{"formula": "pre-reactive complex in the gas-phase insertion reaction of WOCl4 with SiCl2 to give WO(SiCl3)Cl3", "case": "singlet", "xc": "ωB97M-V//ωB97X-D3(BJ)", "remark": "not checked against measurements", "enthalpy change from the free reactants at 298 K [kJ/mol]": -33.4}
{"formula": "the reactant complex of the gas-phase ligand exchange ZnCl2 + AlH(CH3)2 → ZnHCl + Al(CH3)2Cl", "case": "singlet", "xc": "r2SCAN-D4//ωB97X-D3(BJ)", "remark": "not checked against measurements", "enthalpy change from the free reactants at 298 K [kJ/mol]": -101.1}
{"formula": "product complex of the vapor-phase ligand redistribution MoCl5 + Zn(C2H5)2 → Mo(C2H5)Cl4 + Zn(C2H5)Cl", "case": "doublet", "xc": "r2SCAN-D4//ωB97X-D3(BJ)", "remark": "not checked against measurements", "enthalpy change from the free reactants at 298 K [kJ/mol]": -162.4}
{"formula": "the reactant complex of the gas-phase abstraction Ru(cymene)(chd) + H → Ru(cyclo[C(CH(CH2)(CH3))CHCHC(CH3)CHCH])(chd) + H2", "case": "doublet; chd: 1,3-cyclohexadiene, cymene: p-cymene", "xc": "r2SCAN-D4//ωB97X-D3(BJ)", "remark": "not checked against measurements", "enthalpy change from the free reactants at 298 K [kJ/mol]": -93.3}